Computed values

Q: What does Stillinger-Weber (force field) give for wurtzite ZnS (P6₃mc) (+2.4% [0001] uniaxial strain)?
A: The E(ε) − E(0) is 2.152 meV/atom and the axial stress under uniaxial loading (tensile positive) is 1.494 GPa.

Q: What does r²SCAN give for O3-NaCoO2 (R-3m) (+0.5% biaxial strain in the (0001) plane)?
A: The E(ε) − E(0) is 0.527 meV/atom and the mean biaxial stress (tension positive) is 1.978 GPa.

Task: estimate the GGA-PBEsol result for HfSiC2 (R3m) (+2.4% biaxial strain in the (0001) plane, other dimensions held).
Answer: E(ε) − E(0) 17.27 meV/atom and mean biaxial stress (tension positive) 8.494 GPa

Q: What does RPBE give for ordered AlP₀.₅As₀.₅ (P4̄m2) (ε_biax = +4.5% in the (001) plane)?
A: The E(ε) − E(0) is 29.90 meV/atom and the mean biaxial stress (tension positive) is 4.519 GPa.

Q: What does GGA-PBEsol give for AlB2N2P (P3m1) (+1.5% biaxial strain in the (0001) plane)?
A: The E(ε) − E(0) is 5.706 meV/atom and the mean biaxial stress (tension positive) is 6.241 GPa.

Task: estimate the GGA-PBE result for α-GeTe (R3m) (-2% biaxial strain in the (0001) plane).
Answer: E(ε) − E(0) 6.716 meV/atom and mean biaxial stress (tension positive) -1.862 GPa

Q: What does GGA-PBEsol give for delafossite CuGaO₂ (R3̄m) (ε_biax = -1% in the (0001) plane)?
A: The E(ε) − E(0) is 2.116 meV/atom and the mean biaxial stress (tension positive) is -2.995 GPa.

Q: What does MACE-MPA-0+D3(BJ) (machine-learned potential) give for ordered Ge₀.₅Si₀.₅C (P6̄m2) (shear strain of +2.25% between the [112̄0] and [0001] directions) (remark: doubtful: it relaxed to a cell whose proportions differ from the given one's by over 8%)?
A: The E(ε) − E(0) is -0.049 meV/atom and the shear stress component is -0.032 GPa.